Simulation summary

Task: estimate the HSE06 hybrid DFT result for CdSn2HgSe4 (space group P2/m).
Answer: density of electronic states g(E) within roughly 0.2 eV on either side of the Fermi level 0.167 states/eV per atom

Q: What does r2SCAN meta-GGA give for CrRh9V2 (space group P4/mmm, No. 123)?
A: The single-crystal elastic constant C13 is 183.4 GPa, the single-crystal elastic constant C33 is 415.5 GPa, the single-crystal elastic constant C44 is 199.0 GPa, the largest single-site spin moment (m_max) is 2.758 μ_B, the Poisson's ratio (Hill) is 0.244 and the polycrystalline longitudinal sound velocity is 6.538 km/s.

Task: estimate the r2SCAN meta-GGA result for AgScTe2 (space group P3m1, No. 156).
Answer: G_Hill 15.04 GPa, Hill Young's modulus EH 41.07 GPa, single-crystal elastic constant C11 73.81 GPa, single-crystal elastic constant C12 34.55 GPa and single-crystal elastic constant C13 40.22 GPa

Task: estimate the r2SCAN meta-GGA result for InLaSbSe4Tl (space group P2/m, No. 10) (remark: doubtful: the gap is so narrow that the bands may be inverted).
Answer: average electron effective mass 0.19 m_e

Q: What does PBEsol+DMFT give for Ru (space group Pm-3n)?
A: The largest paramagnetic-state d-shell local moment at long times is 0.221 μ_B, the largest instantaneous d-electron local moment is 1.611 μ_B and the effective mass enhancement is 1.302.

Task: estimate the SOGGA result for Zr2AgAuZn4 (space group Amm2).
Answer: formation energy from the elements -0.31 eV/atom

Q: What does MACE-MPA-0 (machine-learned potential) give for C6HfSi2Ti3 (space group P3m1, No. 156) (ε_[11-20] = +0.8%, uniaxial)?
A: The atomic volume is 12.7 Å^3/atom.

Task: estimate the DFT (PBEsol) result for zinc-blende Si0.5Ge0.5 (space group F-43m, No. 216) (ε_[001] = -2.4%, uniaxial).
Answer: E_strain 4.120 meV per atom and tension-positive uniaxial stress -2.533 GPa

Task: estimate the r2SCAN meta-GGA result for Ca4Ni4Si3Ge (space group R3) (+1.5% biaxial strain in the (0001) plane).
Answer: density of electronic states g(E) within roughly 0.4 eV on either side of the Fermi level 0.350 states/eV per atom, E_strain 3.695 meV per atom and average in-plane stress (tensile positive) 1.978 GPa

Q: What does r2SCAN meta-GGA give for AgIr2Zn5 (space group I4/mmm, No. 139) (uniaxially strained by +1% along [100], zero transverse strain)?
A: The average nearest-neighbor distance ⟨dNN⟩ is 2.695 Å, the shortest Ir–neighbor distance in the first coordination shell is 2.695 Å and the maximum first-shell Ir–neighbour separation r_max is 2.783 Å.

Q: What does optB88-vdW give for Br6TiTl (space group R-3, No. 148)?
A: The formation energy from the elements is -1.34 eV/atom.

Task: estimate the HSE06 hybrid DFT result for Cd3Mg2Se4Te (space group Imm2, No. 44) (using the Mg2Zn3Se4Te cell parameters).
Answer: average nearest-neighbor distance ⟨dNN⟩ 2.529 Å and average of the 4 shortest interatomic distances from the Cd site 2.579 Å